We ran rev-vdW-DF2 on CH2C(CH)CH2 adsorbed on N-terminated ε-TaN(10-11) and found that its minimum adsorbate–surface C–Ta distance is 2.15 Å, its largest C-H bond length inside the adsorbate is 1.10 Å and its length of the longest C-C bond within the adsorbed species is 1.46 Å.